DFT results

a learned potential gives amorphous Si40La37Al23 oxynitride with 20% N a ρ_mass of 4.312 g/cm^3, a number of atoms per unit volume of 71.111 atoms/nm³ and an average cation CN of 5.209.

HSE06 gives electrons trapped by the film itself in Ge₂₀As₃₀Se₅₀ glass (remark: this method missed its lab check; a learned potential made the glass) a σ[ε_vert(-1→0) − E_VBM] over sites of 0.15 eV.

a learned potential predicts that Sb₁₈Ge₁₇Te₆₅ glass has a ρ_mass of 5.731 g/cm^3, a number of atoms per unit volume of 29.447 atoms/nm³ and a mean number of nearest neighbours per atom of 2.970.

r2SCAN+rVV10 predicts that 47.9TiO₂–22.7Ta₂O₅–29.4ZrO₂ glass (mol%) (remark: a learned potential made the glass) has an electronic contribution to the dielectric constant of 4.80 and an ε(0) of 24.6.

r2SCAN+rVV10 gives amorphous C51H28Si21 at 2.037 g/cm³ (remark: a learned potential made the glass; the alloy has partly unmixed) a harmonic phonon specific heat at 100 K of 0.230 J/g·K, a harmonic phonon specific heat at 150 K of 0.409 J/g·K, a harmonic phonon specific heat at 200 K of 0.581 J/g·K, a harmonic phonon specific heat at 250 K of 0.739 J/g·K, a harmonic phonon specific heat at 300 K of 0.880 J/g·K and a harmonic phonon specific heat at 400 K of 1.11 J/g·K.

r2SCAN+rVV10 predicts that Si₀.₅₆Zr₀.₂₄Al₀.₂O₁.₆₂₉N₀.₁₈₁ glass (remark: a learned potential made the glass) has a harmonic phonon specific heat at 100 K of 0.219 J/g·K, a harmonic phonon specific heat at 150 K of 0.351 J/g·K, a harmonic phonon specific heat at 200 K of 0.460 J/g·K, a harmonic phonon specific heat at 250 K of 0.550 J/g·K, a harmonic phonon specific heat at 300 K of 0.623 J/g·K and a harmonic phonon specific heat at 400 K of 0.729 J/g·K.

HSE06 predicts that Co_Ta in Ta₂₈.₅₇O₇₁.₄₃ glass (mean value for the sites sampled) (remark: this method failed its lab check; a learned potential made the glass; often metastable; the carrier often lies away from the defect) has a trap level Et − Ev (-3/-4) of 4.93 eV and a trap depth Ec − Et (-3/-4) of -0.05 eV.

r2SCAN+rVV10 predicts that Si₀.₆₁Al₀.₃₉O₁.₁₈₂N₀.₄₁₅ glass (remark: a learned potential made the glass; this method failed its lab check; its conductivities tend to be low) has a vibrational thermal conductivity at 600 K in the Allen–Feldman model of 1.45 W/m·K.

r2SCAN+rVV10 predicts that Ga₂₅Ge₁₄Se₆₁ glass (remark: a learned potential made the glass) has a harmonic phonon specific heat at 100 K of 0.221 J/g·K, a harmonic phonon specific heat at 150 K of 0.268 J/g·K, a harmonic phonon specific heat at 200 K of 0.291 J/g·K, a harmonic phonon specific heat at 250 K of 0.304 J/g·K, a harmonic phonon specific heat at 300 K of 0.311 J/g·K and a harmonic phonon specific heat at 400 K of 0.319 J/g·K.

r2SCAN+rVV10 gives 31.6SiO₂–29.4SrO–13Al₂O₃–26ZrO₂ glass (mol%) (remark: a learned potential made the glass) a Cahill–Pohl κ_min at 300 K of 0.94 W/m·K, a Cahill-Pohl lower limit to the thermal conductivity at high T of 1.1 W/m·K, a longitudinal sound velocity vl of 5.32 km/s and a shear wave speed of 2.88 km/s.

r2SCAN+rVV10 gives amorphous Hf67Si27Ti6 oxide (remark: a learned potential made the glass; this method failed its lab check; its conductivities tend to be low) an Allen-Feldman thermal conductivity at 300 K of 0.689 W/m·K and a thermal diffusivity α at 300 K of 0.299 mm²/s.

r2SCAN+rVV10 predicts that 86.4HfO₂–10.8Al₂O₃–2.8Nb₂O₅ glass (mol%) (remark: a learned potential made the glass) has a dens. of 8.27 g/cm^3.

r2SCAN+rVV10 gives Ge₉As₅Sb₅Se₈₁ glass (remark: a learned potential made the glass; this method failed its lab check; its conductivities tend to be low) a vibrational thermal conductivity at 100 K in the Allen–Feldman model of 0.122 W/m·K, a vibrational thermal conductivity at 150 K in the Allen–Feldman model of 0.128 W/m·K, a vibrational thermal conductivity at 200 K in the Allen–Feldman model of 0.130 W/m·K, a vibrational thermal conductivity at 250 K in the Allen–Feldman model of 0.132 W/m·K, a vibrational thermal conductivity at 400 K in the Allen–Feldman model of 0.133 W/m·K and a vibrational thermal conductivity at 500 K in the Allen–Feldman model of 0.133 W/m·K.

r2SCAN+rVV10 predicts that amorphous Ge25Sb18Se57 (remark: a learned potential made the glass) has a mean Born charge of Ge of 2.26 e, a mean Born charge of Sb of 2.61 e and a mean Born charge of Se of -1.78 e.

r2SCAN+rVV10 gives melt-quenched amorphous Hf22.5Lu16.4Si2O29.5N29.5 (remark: a learned potential made the glass; this method failed its lab check; its conductivities tend to be low) an Allen-Feldman thermal conductivity at 300 K of 0.718 W/m·K and a thermal diffusivity α at 300 K of 0.310 mm²/s.

r2SCAN+rVV10 gives 71.8SiO₂–23.1La₂O₃–5.1Al₂O₃ glass (mol%) (remark: a learned potential made the glass) a Cahill–Pohl κ_min at 300 K of 0.91 W/m·K, a Cahill-Pohl lower limit to the thermal conductivity at high T of 1.0 W/m·K, a longitudinal sound velocity vl of 5.07 km/s and a shear wave speed of 2.76 km/s.

HSE06 predicts that Oᵢ in Hf₁₂.₅Al₂₅O₆₂.₅ glass (remark: this method missed its lab check; a learned potential made the glass; only 3 of 6 sites gave a value) has a σ[ε_vert(+1→0) − E_VBM] over sites of 0.17 eV.

r2SCAN+rVV10 gives 57SiO₂–43MgO glass (mol%) (remark: a learned potential made the glass) a harmonic phonon specific heat at 500 K of 1.01 J/g·K and a harmonic phonon specific heat at 600 K of 1.07 J/g·K.

r2SCAN+rVV10 predicts that Ge₃₄Se₅₁Te₁₅ glass (remark: a learned potential made the glass) has a dens. of 4.55 g/cm^3.

r2SCAN+rVV10 predicts that Sb₃₄Se₃₇S₂₉ glass (remark: a learned potential made the glass) has a harmonic phonon specific heat at 500 K of 0.306 J/g·K and a harmonic phonon specific heat at 600 K of 0.308 J/g·K.

r2SCAN+D3 gives As₁₄Sb₁₀Si₉S₆₇ glass (remark: a learned potential made the glass) a ΔE_form of -0.239 eV/atom.

r2SCAN+rVV10 gives 40.9Ta₂O₅–54TiO₂–5.1Sc₂O₃ glass (mol%) (remark: a learned potential made the glass) a harmonic phonon specific heat at 100 K of 0.152 J/g·K, a harmonic phonon specific heat at 150 K of 0.231 J/g·K, a harmonic phonon specific heat at 200 K of 0.292 J/g·K, a harmonic phonon specific heat at 250 K of 0.339 J/g·K, a harmonic phonon specific heat at 300 K of 0.375 J/g·K and a harmonic phonon specific heat at 400 K of 0.421 J/g·K.

r2SCAN+rVV10 predicts that amorphous Ta56Sc44 oxide (remark: a learned potential made the glass) has a harmonic phonon specific heat at 500 K of 0.437 J/g·K and a harmonic phonon specific heat at 600 K of 0.453 J/g·K.

r2SCAN+rVV10 gives amorphous Ge32Sn11Se29Te28 (remark: a learned potential made the glass; this method failed its lab check; its conductivities tend to be low) an Allen-Feldman thermal conductivity at 300 K of 0.160 W/m·K and a thermal diffusivity α at 300 K of 0.121 mm²/s.